First-principles data

r2SCAN run on Ni4TiZr2Sb4 in I-42m finished: calculated minimum vertical band gap in the presence of SOC = 0.97 eV
r2SCAN+rVV10 run on BaPt(CN)4·4H2O in C2/c finished: calculated minimum vertical band gap in the presence of SOC = 1.25 eV
r2SCAN run on NaTlSrF6 in P-31c finished: calculated minimum vertical band gap in the presence of SOC = 4.44 eV
r2SCAN+rVV10 run on SnHf2Na2Te6 in C2/m finished: calculated minimum vertical band gap in the presence of SOC = 1.22 eV
r2SCAN+rVV10 run on Ca2HgAs2 in Cmc21 finished: calculated minimum vertical band gap in the presence of SOC = 0.61 eV
r2SCAN run on BiTlK2F6 in R3 finished: calculated minimum vertical band gap in the presence of SOC = 4.17 eV
r2SCAN+rVV10 run on YLiRbI5 in C2/c finished: calculated minimum vertical band gap in the presence of SOC = 3.09 eV
r2SCAN+rVV10 run on C12H13IN2O4 in P21 finished: calculated minimum vertical band gap in the presence of SOC = 3.18 eV
r2SCAN+rVV10 run on KLiTiI6 in P312 finished: calculated minimum vertical band gap in the presence of SOC = 0.97 eV
r2SCAN run on Pb2TlBrF4 in P4/mmm finished: calculated minimum vertical band gap in the presence of SOC = 3.06 eV
r2SCAN+rVV10 run on CuYBaTeSe2 in Cmcm finished: calculated minimum vertical band gap in the presence of SOC = 1.03 eV
r2SCAN+rVV10 run on CsTl2AcI6 in R3 finished: calculated minimum vertical band gap in the presence of SOC = 2.99 eV
r2SCAN run on TaBaN2 in Cmce finished: calculated minimum vertical band gap in the presence of SOC = 0.27 eV
r2SCAN run on TaCuSr2O6 in C2/m finished: calculated minimum vertical band gap in the presence of SOC = 0.59 eV
r2SCAN+rVV10 run on Sn2LiAs3 in Cc finished: calculated minimum vertical band gap in the presence of SOC = 0.57 eV
r2SCAN+rVV10 run on InTl2RbBr4 in P2/m finished: calculated minimum vertical band gap in the presence of SOC = 1.93 eV
r2SCAN+rVV10 run on C16H20INO2 in P-1 finished: calculated minimum vertical band gap in the presence of SOC = 1.84 eV
r2SCAN run on Ba5Sb2O11 in C2/c finished: calculated minimum vertical band gap in the presence of SOC = 3.57 eV
r2SCAN run on LiIn2PaS6 in R3 finished: calculated minimum vertical band gap in the presence of SOC = 1.94 eV
r2SCAN+rVV10 run on HgBeTe2 in Pmc21 finished: calculated minimum vertical band gap in the presence of SOC = 0.90 eV
r2SCAN run on Na2CsSbO4 in I-42m finished: calculated minimum vertical band gap in the presence of SOC = 3.13 eV
r2SCAN+rVV10 run on Tl2US4 in Pbam finished: calculated minimum vertical band gap in the presence of SOC = 0.41 eV
r2SCAN+rVV10 run on YbTlI3 in Cmcm finished: calculated minimum vertical band gap in the presence of SOC = 0.16 eV
r2SCAN+rVV10 run on MgSb2Te4 in R-3m finished: calculated minimum vertical band gap in the presence of SOC = 0.34 eV